When CH2CH adsorbed on Mo(111) is calculated with rev-vdW-DF2, the shortest bond from adsorbate C to surface Mo is 2.13 Å, the shortest bond from adsorbate H to surface Mo is 2.15 Å, the longest C-H bond length within the adsorbate is 1.14 Å and the C-C bond length within the adsorbate is 1.44 Å.